B₅N₄As (space group I-4m2, no. 119) | SevenNet-l3i5 (machine-learned potential) (remark: doubtful: it relaxed to a cell whose proportions differ from the given one's by over 8%; without LO-TO splitting) | highest zone-center phonon 1030 cm-1
Ni₅PdCu₂ (space group I4/mmm, no. 139) | EAM (force field) (remark: without LO-TO splitting) | highest zone-center phonon 304 cm-1
Sr₄CdHgAs₄ (space group Cm, no. 8) | r²SCAN (remark: without LO-TO splitting) | highest zone-center phonon 178 cm-1
V2Ir3 (space group I4/mmm) | PET-OMat-S (machine-learned potential) (remark: without LO-TO splitting) | highest zone-center phonon 279 cm-1
CdHgZn2Te4 (space group R3m) | Stillinger-Weber (force field) (remark: without LO-TO splitting) | highest zone-center phonon 268 cm-1
Cs2PbMnBr6 (space group P-3m1) | GGA-PBEsol (remark: without LO-TO splitting) | highest zone-center phonon 179 cm-1
Hg₄Se₃Te (space group P3m1, no. 156) | GGA-PBEsol (remark: without LO-TO splitting) | highest zone-center phonon 172 cm-1
BaAg₂S₂ (space group I4₁/amd, no. 141) | r²SCAN (remark: without LO-TO splitting) | highest zone-center phonon 332 cm-1
TaIrSi (space group F-43m, no. 216), ε_biax = -1.5% in the (001) plane | r²SCAN (remark: without LO-TO splitting) | highest zone-center phonon 302 cm-1
PbGe₈Si₃ (space group P3m1, no. 156) | GGA-PBEsol (remark: without LO-TO splitting) | highest zone-center phonon 378 cm-1
KRbAl2S4 (space group Pm) | GGA-PBEsol (remark: without LO-TO splitting) | highest zone-center phonon 531 cm-1
MgBeCd₄Se₂Te₄ (space group C2, no. 5), +1% uniaxial deformation along [010] | r²SCAN (remark: without LO-TO splitting) | highest zone-center phonon 404 cm-1
Sn₅SSe₃Te (space group R3m, no. 160) | GGA-PBEsol (remark: without LO-TO splitting) | highest zone-center phonon 198 cm-1
BaScGeF (space group P4/nmm, no. 129), ε_biax = +1% in the (110) plane | r²SCAN (remark: without LO-TO splitting) | highest zone-center phonon 255 cm-1
BaSrCaFeO₅ (space group Imm2, no. 44), at a pressure of 8 GPa | GGA-PBEsol (remark: without LO-TO splitting) | highest zone-center phonon 684 cm-1
Sn₂Si₃C₄Ge (space group P3m1, no. 156), +0.5% uniaxial deformation along [11-20] | GGA-PBEsol (remark: without LO-TO splitting) | highest zone-center phonon 801 cm-1